We ran HSE on an O vacancy near the interface of orthorhombic Hf0.5Zr0.5O2(100) on amorphous Al2O3 (4.6 Å into the orthorhombic Hf0.5Zr0.5O2 from interface 2, at a site bonded to 1 Hf + 2 Zr) (remark: one site in one model; this method missed its lab check) and found that its transition level above valence band of orthorhombic Hf0.5Zr0.5O2 (+2/+1) is 3.60 eV, its transition level below conduction band of orthorhombic Hf0.5Zr0.5O2 (+2/+1) is 1.97 eV, its transition level above valence band of amorphous Al2O3 (+2/+1) is 3.03 eV, its transition level below conduction band of amorphous Al2O3 (+2/+1) is 2.41 eV, its transition level above valence band of orthorhombic Hf0.5Zr0.5O2 (+1/0) is 4.09 eV and its transition level below conduction band of orthorhombic Hf0.5Zr0.5O2 (+1/0) is 1.47 eV.